First-principles data

Within TPSS, monoclinic VTaTi$_2$Ge$_2$Si$_6$ (C2) (remark: doubtful: it includes the strain energy of another functional's geometry) is found to have an alloy formation enthalpy from the C2 parent compounds TiVGeSi$_3$ and TiTaGeSi$_3$ of 0.900 meV per atom.